| Formula | Case | Functional | Remark | Energy to remove a neutral H2O fragment to infinity without any relaxation [eV] |
|---|---|---|---|---|
| a-HfO2 dosed with 5.0 HBr per nm², starting from the bare surface | recoil ejection of H2O from the surface, kick along the outward normal to the group H2O as a whole, which has 1 O-Hf bond to the surface and whose O lies 3.60 Å below the highest atom, 1.19 nm² cell at 0 K | RPBE on r²SCAN geometries | not checked against measurements; a learned potential made the glass | 0.69 |